Computed values

[PBEsol] CoSi2 (Fm-3m), randomly placed interstitial C atoms, 12.1 per 100 lattice sites, begun on the site that a DFT search chose, begun with parallel moments (remark: the interstitials may not be on their most stable site; many defects may have changed form on relaxing; some light atoms bonded to each other; not fully relaxed): typical C–C nearest-neighbor distance = 3.02 angstrom, typical shortest C–Co distance for each C atom = 1.92 angstrom, typical shortest C–Si distance for each C atom = 1.82 angstrom, typical Co–Co nearest-neighbor distance = 3.67 angstrom, typical shortest Co–Si distance for each Co atom = 2.23 angstrom, typical Si–Si nearest-neighbor distance = 2.54 angstrom
[PBEsol] amorphous Ta72Al18C10, melt-quenched (remark: a learned potential made the glass): typical C–C nearest-neighbor distance = 3.60 angstrom, typical C→Al NN distance = 3.18 angstrom, typical C→Ta NN distance = 2.12 angstrom, typical Al–Al nearest-neighbor distance = 2.69 angstrom, typical Al→Ta NN distance = 2.67 angstrom, typical Ta–Ta nearest-neighbor distance = 2.72 angstrom
[PBEsol] amorphous Ta48C12N40, melt-quenched (remark: some light atoms bonded to each other; a learned potential made the glass): typical C–C nearest-neighbor distance = 3.09 angstrom, typical C→N NN distance = 2.79 angstrom, typical C→Ta NN distance = 2.10 angstrom, typical N–N nearest-neighbor distance = 2.67 angstrom, typical N→Ta NN distance = 2.03 angstrom, typical Ta–Ta nearest-neighbor distance = 2.86 angstrom
[PBEsol] amorphous Ta30Si45C25, melt-quenched (remark: some light atoms bonded to each other; not fully relaxed; a learned potential made the glass): typical C–C nearest-neighbor distance = 2.76 angstrom, typical C→Ta NN distance = 2.14 angstrom, typical C→Si NN distance = 1.91 angstrom, typical Ta–Ta nearest-neighbor distance = 2.96 angstrom, typical Ta→Si NN distance = 2.59 angstrom, typical Si–Si nearest-neighbor distance = 2.42 angstrom